First-principles data

the gas-phase reaction VFCl3 → VCl3 + F / ωB97M(2)//PBE0-D3(BJ) / bond dissociation energy at 298 K (as an enthalpy) 452.9 kJ mol⁻¹
gas-phase reaction Ti(NMe2)4(NHMe2) → Ti(NMe2)4 + HNMe2 / CCSD(T)//PBE0-D3(BJ) (remark: not checked against measurements; a ligand is only loosely held) / bond dissociation energy at 298 K (as an enthalpy) 23.3 kJ mol⁻¹
gas-phase reaction BiMe2(OtBu) → BiMe2 + OtBu / ωB97M(2)//PBE0-D3(BJ) (remark: not checked against measurements) / bond dissociation energy at 298 K (as an enthalpy) 266.4 kJ mol⁻¹
gas-phase reaction PCl5 → PCl4 + Cl / ωB97M-V//PBE0-D3(BJ) / bond dissociation energy at 298 K (as an enthalpy) 234.0 kJ mol⁻¹ / reaction Gibbs free energy at 298 K and 1 bar 185 kJ mol⁻¹ / reaction Gibbs free energy at 500 K and 1 bar 152 kJ mol⁻¹ / reaction Gibbs free energy at 700 K and 1 bar 119 kJ mol⁻¹
gas-phase reaction RuO2 → RuO + O / CCSD(T)//PBE0-D3(BJ) (remark: not checked against measurements; spin-orbit coupling is treated only roughly; a large T1 diagnostic) / bond dissociation energy at 298 K (as an enthalpy) 532.2 kJ mol⁻¹
gas-phase reaction SnCl3(NHEt) → SnCl3 + NHEt / ωB97M-V//PBE0-D3(BJ) (remark: not checked against measurements) / bond dissociation energy at 298 K (as an enthalpy) 271.7 kJ mol⁻¹ / reaction Gibbs free energy at 298 K and 1 bar 218 kJ mol⁻¹ / reaction Gibbs free energy at 500 K and 1 bar 180 kJ mol⁻¹ / reaction Gibbs free energy at 700 K and 1 bar 142 kJ mol⁻¹
gas-phase reaction Ru(C6H6)(chd) → Ru(chd) + C6H6, chd: 1,3-cyclohexadiene / r2SCAN-D4//PBE0-D3(BJ) (remark: not checked against measurements) / bond dissociation energy at 298 K (as an enthalpy) 307.2 kJ mol⁻¹
gas-phase reaction WHF5 → WF5 + H / PBE0-D3(BJ) (remark: not checked against measurements) / bond dissociation energy at 298 K (as an enthalpy) 200.2 kJ mol⁻¹ / entropy change of the reaction at 298 K and 1 bar 131 J/(mol K)
gas-phase reaction InF3(NCMe) → InF3 + MeCN, NCMe: acetonitrile / ωB97M(2)//PBE0-D3(BJ) (remark: this method missed its lab check) / bond dissociation energy at 298 K (as an enthalpy) 107.1 kJ mol⁻¹
gas-phase reaction Ta(CH2SiMe3)Cl4 → TaCl4 + CH2SiMe3 / r2SCAN-D4//PBE0-D3(BJ) / bond dissociation energy at 298 K (as an enthalpy) 236.2 kJ mol⁻¹
gas-phase reaction Ni(allyl)(hfac) → Ni(hfac) + allyl, hfac: hexafluoroacetylacetonato / r2SCAN-D4//PBE0-D3(BJ) (remark: not checked against measurements) / bond dissociation energy at 298 K (as an enthalpy) 276.9 kJ mol⁻¹
the gas-phase reaction Mo(PhEt)(CO)3 → Mo(CO)3 + PhEt, PhEt: ethylbenzene / CCSD(T)//PBE0-D3(BJ) (remark: not checked against measurements) / bond dissociation energy at 298 K (as an enthalpy) 288.5 kJ mol⁻¹
gas-phase reaction Ti(OMe)3(OSiMe3) → Ti(OMe)3 + OSiMe3 / ωB97M-V//PBE0-D3(BJ) in PySCF (remark: not checked against measurements; unsure, as CCSD(T) disagrees) / bond dissociation energy at 298 K (as an enthalpy) 447.7 kJ mol⁻¹
gas-phase reaction MoCl5(NHtBu) → MoCl5 + NHtBu / ωB97M(2)//PBE0-D3(BJ) (remark: not checked against measurements) / bond dissociation energy at 298 K (as an enthalpy) 164.7 kJ mol⁻¹
gas-phase reaction HfPhCl3 → HfCl3 + Ph / ωB97M-V//PBE0-D3(BJ) (remark: not checked against measurements) / bond dissociation energy at 298 K (as an enthalpy) 363.3 kJ mol⁻¹ / reaction Gibbs free energy at 298 K and 1 bar 315 kJ mol⁻¹ / reaction Gibbs free energy at 500 K and 1 bar 280 kJ mol⁻¹ / reaction Gibbs free energy at 700 K and 1 bar 245 kJ mol⁻¹
gas-phase reaction BiF → Bi + F / ωB97M-V//PBE0-D3(BJ) (remark: not checked against measurements; spin-orbit coupling is treated only roughly) / bond dissociation energy at 298 K (as an enthalpy) 380.4 kJ mol⁻¹ / reaction Gibbs free energy at 298 K and 1 bar 350 kJ mol⁻¹ / reaction Gibbs free energy at 500 K and 1 bar 329 kJ mol⁻¹ / reaction Gibbs free energy at 700 K and 1 bar 307 kJ mol⁻¹